When AlB2Co5Ta2 (space group P4/mbm) is calculated with r²SCAN, the g(EF) is 0.50 per eV per atom.